DFT results

r2SCAN predicts that an O atom (bonded to 1 In, 1 Ga and 1 Zn; 3.63 Å from the defect) at interstitial H (charge -1; as a hydroxyl; nearest metals Zn at 2.5 Å, Ga at 2.8 Å, In at 2.9 Å, Zn at 3.0 Å and Ga at 3.1 Å) in amorphous phase of InGaZnO4 (270 K/ps quench) (remark: not checked against measurements; a learned potential made the glass; metals trap two of the electrons, and in HSE06 such forms are almost never as stable as charge +1; includes a lasting rearrangement of the glass; without the cell's charged background, about 0.2 eV higher per unit of positive charge; with the core hole its sign may differ) has an initial-state chemical shift of the O 1s binding energy from its mean in the defect-free film of -0.12 eV and an initial-state O 1s core-level binding energy shift relative to the same atom in the defect-free structure of -0.04 eV.